Simulation summary

Q: What does PET-OMat-S (machine-learned potential) give for Co6IrNi [P-6m2]?
A: The elastic tensor component C44 is 84.26 GPa, the ν_VRH is 0.270, the longitudinal sound speed in the polycrystalline material is 5.257 km/s, the polycrystalline shear wave velocity is 2.949 km/s and the Debye temperature from elastic wave velocities is 434.4 K.

Task: estimate the PET-OMat-S (machine-learned potential) result for trigonal CdHgSSe [P3m1].
Answer: elastic tensor component C44 13.05 GPa, ν_VRH 0.356, longitudinal sound speed in the polycrystalline material 3.280 km/s, polycrystalline shear wave velocity 1.551 km/s and Debye temperature from elastic wave velocities 170.2 K

Task: estimate the MACE-MPA-0 (machine-learned potential) result for trigonal MnFe₅Se₆ [P-3m1].
Answer: elastic tensor component C44 40.84 GPa

Q: What does PET-OMAD-S (machine-learned potential) give for rhombohedral AgCuAl [R3m]?
A: The elastic tensor component C44 is 46.00 GPa, the ν_VRH is 0.331, the longitudinal sound speed in the polycrystalline material is 4.775 km/s, the polycrystalline shear wave velocity is 2.402 km/s and the Debye temperature from elastic wave velocities is 328.9 K.